Formula, Symmetry, Functional, Formation energy [eV per atom]
MnZnAs, P21/m, DFT (r2SCAN), -0.24
Ni2CuIn, Fm-3m, DFT (r2SCAN), -0.04